Calculated properties

According to MS0, PbHg3SSe3 in P3m1 (remark: doubtful: it includes the strain energy of another functional's geometry) has a ΔEf of -0.20 eV per atom. According to vdW-DF2, PbGeSi₃ in No. 44 (remark: doubtful: it includes the strain energy of another functional's geometry) has a ΔEf of 0.31 eV per atom. According to LAK, TiSi₄C₅ in No. 160 (remark: doubtful: it includes the strain energy of another functional's geometry) has a ΔEf of -0.23 eV per atom. According to DFT-PBEsol, MgSc2HfO6 in P-6m2 has a ΔEf of -3.24 eV per atom. According to mBEEF, C₆H₂₈N₆S₆Pb₂ in No. 2 (remark: doubtful: it includes the strain energy of another functional's geometry) has a ΔEf of -0.22 eV per atom. According to DFT-HSE06, BaIrGeO₆ in No. 149 (remark: doubtful: it includes the strain energy of another functional's geometry) has a ΔEf of -1.55 eV per atom. At the MACE-MPA-0 (machine-learned potential) level, TiTaNbCo in No. 216 shows a ΔEf of -0.09 eV per atom. According to vdW-DF-C09, RuCrAs₂ in No. 26 (remark: doubtful: it includes the strain energy of another functional's geometry) has a ΔEf of -0.12 eV per atom.